## Ni15HfSi4 (space group P4/mmm, #123)
r²SCAN results
Fermi-level DOS including spin-orbit effects: 0.46 per eV per atom
atomisation energy per atom including spin-orbit effects: 5.09 eV atom⁻¹

## SnPdTi2 (space group P4/mmm, #123)
r²SCAN results
Fermi-level DOS including spin-orbit effects: 0.58 per eV per atom

## Pt3Bi5Te (space group P2/m)
r2SCAN+rVV10 results
Fermi-level DOS including spin-orbit effects: 0.39 per eV per atom

## Zr2AuB2 (space group Cmmm)
r²SCAN results
Fermi-level DOS including spin-orbit effects: 0.49 per eV per atom

## PtPd8Ge2 (space group C2/m, #12)
r²SCAN results
Fermi-level DOS including spin-orbit effects: 0.52 per eV per atom

## Pt3MnSc2Si4 (space group P-4m2, #115)
r²SCAN results
Fermi-level DOS including spin-orbit effects: 0.34 per eV per atom
atomisation energy per atom including spin-orbit effects: 5.48 eV atom⁻¹

## Pb8Te (space group I4/mmm, #139)
r²SCAN results
Fermi-level DOS including spin-orbit effects: 0.55 per eV per atom

## BiInTi4 (space group Cmmm, #65)
r²SCAN results
Fermi-level DOS including spin-orbit effects: 0.77 per eV per atom

## Ba8Sb (space group I4/mmm, #139)
r²SCAN results
Fermi-level DOS including spin-orbit effects: 0.75 per eV per atom

## Bi4Pd2Rh (space group C2/m, #12)
r²SCAN results
Fermi-level DOS including spin-orbit effects: 0.47 per eV per atom

## Au2TlNaTe2 (space group P-3m1, #164)
r2SCAN+rVV10 results
Fermi-level DOS including spin-orbit effects: 0.03 per eV per atom

## Sc6As2Te3Se (space group C2/m, #12)
r²SCAN results
Fermi-level DOS including spin-orbit effects: 0.48 per eV per atom

## Nb2ZrHfGe2 (space group I4mm, #107)
r²SCAN results
Fermi-level DOS including spin-orbit effects: 0.45 per eV per atom

## GaIrFeMn (space group F-43m, #216)
r²SCAN results
Fermi-level DOS including spin-orbit effects: 0.86 per eV per atom

## Ir3RuSc2Si4 (space group P-4m2, #115)
r²SCAN results
Fermi-level DOS including spin-orbit effects: 0.49 per eV per atom
atomisation energy per atom including spin-orbit effects: 6.16 eV atom⁻¹

## Hf2SrS4 (space group Cmcm, #63)
r²SCAN results
Fermi-level DOS including spin-orbit effects: 0.29 per eV per atom